Computed values

compound; space group; theory; net magnetic moment μ [Bohr magnetons per atom]
CuPd₂V; I-4m2; DFT (PBEsol); 0.26